Calculated properties

WC run on Pd4Al3Ge [R3, no. 146] (remark: doubtful: it includes the strain energy of another functional's geometry) finished: ΔE_f = -0.81 eV per atom
LAK run on La2MoN2O2 [P-6m2, no. 187] (remark: doubtful: it includes the strain energy of another functional's geometry) finished: ΔE_f = -1.92 eV per atom
MACE-MPA-0 (machine-learned potential) run on TaNiSi2 [Pmn21] finished: ΔE_f = -0.37 eV per atom
MACE-MPA-0 (machine-learned potential) run on Ba2AgO6I [Fm-3m] finished: ΔE_f = -1.64 eV per atom
DFT (LDA) run on BeCd2 [Amm2, no. 38] finished: ΔE_f = 0.31 eV per atom
DFT (PBE) run on NiAg3Al3 [Cm, no. 8] finished: ΔE_f = -0.19 eV per atom
DFT (PBEsol) run on ZrW2N3 [P-3m1] finished: ΔE_f = -0.66 eV per atom
DFT (PBEsol) run on In2GaP3 [Imm2, no. 44] finished: ΔE_f = -0.26 eV per atom
PET-OMat-S (machine-learned potential) run on MnFeCoNi [Pmm2, no. 25] finished: ΔE_f = 0.02 eV per atom
DFT (PBE) run on KNiFeAs2 [I-4m2, no. 119] finished: ΔE_f = -0.37 eV per atom
DFT (PBEsol) run on La2ScVO6 [P4/mmm, no. 123] finished: ΔE_f = -3.21 eV per atom
DFT (LDA) run on SrZnSn2O6 [P4/mmm] (remark: doubtful: it includes the strain energy of another functional's geometry) finished: ΔE_f = -1.86 eV per atom